[PBEsol] TaNbO5 in P2/m, -0.75% biaxial strain in the (001) plane: longest distance from O to its first shell of neighbours = 2.127 Å, strain normal to the (001) plane = 0.963 %
[PBEsol] SiO2 in Fddd, +3.6% uniaxial strain along [001]: longest distance from O to its first shell of neighbours = 1.630 Å, mean transverse strain = -1.456 %
[PBEsol] AgCuO in Cmcm: longest distance from O to its first shell of neighbours = 1.824 Å
[PBE] orthorhombic Hf3ZrO8 in Amm2, orthorhombic, +0.5% uniaxial strain along [001]: longest distance from O to its first shell of neighbours = 2.077 Å, mean transverse strain = -0.047 %
[PBE] monoclinic K2Mn2O3 in P2_1/c, monoclinic, -0.75% biaxial strain in the (100) plane: longest distance from O to its first shell of neighbours = 2.145 Å, strain normal to the (100) plane = 0.796 %
[PBE] monoclinic SrAl6HfO12 in C2, monoclinic, +0.75% biaxial strain in the (001) plane: longest distance from O to its first shell of neighbours = 1.851 Å, strain normal to the (001) plane = -0.195 %
[PBEsol] monoclinic LaTaO4 in P2_1/c, monoclinic, -1.5% uniaxial strain along [100]: longest distance from O to its first shell of neighbours = 2.043 Å, mean transverse strain = 0.307 %
[PBEsol] orthorhombic CuSeO4 in Cmcm, orthorhombic, -0.75% uniaxial strain along [100]: longest distance from O to its first shell of neighbours = 1.703 Å, mean transverse strain = 0.299 %
[PBEsol] monoclinic Ag3Cu5O4 in Cm, monoclinic, +1.6% uniaxial strain along [001]: longest distance from O to its first shell of neighbours = 1.841 Å, mean transverse strain = -0.808 %
[PBEsol] orthorhombic SnGeSi2O8 in Imm2, orthorhombic, -2% biaxial strain in the (001) plane: longest distance from O to its first shell of neighbours = 2.017 Å, strain normal to the (001) plane = 1.246 %
[PBEsol] SnSi3O8 in C2, -1.5% uniaxial strain along [010]: longest distance from O to its first shell of neighbours = 1.636 Å, mean transverse strain = 0.008 %
[PBE] monoclinic Ga3AlO6 in Cm, monoclinic, -0.8% uniaxial strain along [010]: longest distance from O to its first shell of neighbours = 2.088 Å, mean transverse strain = 0.199 %
[PBE] CaCuV4O12 in P-1, +0.75% biaxial strain in the (001) plane: longest distance from O to its first shell of neighbours = 2.325 Å, strain normal to the (001) plane = -0.323 %
[PBEsol] triclinic La3Y3TaNbO14 in P1, triclinic: longest distance from O to its first shell of neighbours = 2.443 Å
[PBE] orthorhombic CrVO4 in Cmcm, orthorhombic, -1.5% uniaxial strain along [001]: longest distance from O to its first shell of neighbours = 2.003 Å, mean transverse strain = 0.299 %
[PBE] alpha-CdSO4, -4.5% uniaxial strain along [001]: longest distance from O to its first shell of neighbours = 1.499 Å, mean transverse strain = 0.986 %